Simulation summary

At the PBEsol+DMFT level, Na3Mn2BiO6 [C2/m] shows a maximum PM-phase persistent d-shell moment of 3.909 μB and an instantaneous d-shell moment (maximum over sites) of 3.982 μB. At the vdW-DF2 level, rhombohedral tin bismuth selenide SnBiSe3 [R-3] shows a volume per atom of 33.5 Å³ per atom. According to PBEsol, tetragonal potassium aluminum selenide KAlSe2 [I4/mcm] has a frequency of the lowest Γ-point optical mode (negative values denote imaginary frequencies) of 79.46 cm-1. At the v2-sregTM level, tetragonal ZrIrGa5 intermetallic [P4/mmm] shows a computed E_gap of 0.00 eV. At the PBEsol level, monoclinic magnesium cadmium telluride MgCd2Te3 [C2] shows an effective mass of electrons of 0.07 m_e. According to WC, LaLiCdAs2 [P3m1] (-1.5% biaxial strain in the (0001) plane) has a directional harmonic mean hole mass ⟨1/mh*⟩⁻¹ of 0.230 m_e. According to TM, trigonal Mg4Hg2STe5 [P3m1] (at 3 GPa) has an electronic DOS in a window of about ±0.4 eV centered on the Fermi energy of 0.261 states/eV per atom. At the r2SCAN0 level, monoclinic C4H9PO4S [Pc] shows a computed E_gap of 6.34 eV. At the r2SCAN level, 3R-CuInO2 (+1.5% shear strain between [1-100] and [11-20]) (remark: doubtful) shows a directional harmonic mean hole mass ⟨1/mh*⟩⁻¹ of 2.923 m_e. According to HSE06, tetragonal Ba2Fe2OSe2F2 [I4/mmm] (remark: doubtful) has a computed E_gap of 1.95 eV. At the PBEsol level, orthorhombic Y4GeBiSe2 [Imma] (at 1 GPa) shows a volume per atom of 25.1 Å³ per atom. At the HSE06 level, MnPd3Ni12 [P4/mmm] shows an electronic DOS in a window of about ±0.4 eV centered on the Fermi energy of 0.367 states/eV per atom, a spin polarization near EF of -38.44 % and a max. atomic spin moment ms of 3.908 μB. At the PET-OMat-S (machine-learned potential) level, cubic Cu3IrZn8 intermetallic [Pm-3m] shows a G_Hill of 8.22 GPa, an aggregate Young's modulus Y (VRH) of 23.77 GPa, a C11 of 84.82 GPa, a C12 of 68.65 GPa, a C44 of 8.30 GPa and a Poisson's ratio (Hill) of 0.447. According to PBEsol, orthorhombic tungsten manganese aluminum boride WMn2AlB4 [Pmmm] has a frequency of the lowest Γ-point optical mode (negative values denote imaginary frequencies) of 140.5 cm-1. According to optB88-vdW, monoclinic titanium tantalum chromium carbide Ti2Ta2Cr2C3 [C2/m] (remark: doubtful: it includes the strain energy of another functional's geometry) has an enthalpy of formation of -0.50 eV atom⁻¹. According to PBEsol, tetragonal Zr3Rh2Pt intermetallic [P4/mmm] has a volume per atom of 17.5 Å³ per atom.